DFT results

ionizing electron–TeH(NCO) collision in the gas phase that yields the TeH cation, a neutral NCO fragment and 2 free electrons by CCSD(T)//ωB97X-D3(BJ) (remark: not checked against measurements) → 0 K thermochemical threshold energy 11.42 eV
gas-phase dissociative ionization e⁻ + GaMe(Me-amd) → GaMe + Me-amd⁺ (rearranged) + 2 e⁻, Me-amd: N,N'-dimethylacetamidinato by ωB97M-V//ωB97X-D3(BJ) (remark: not checked against measurements) → 0 K thermochemical threshold energy 10.37 eV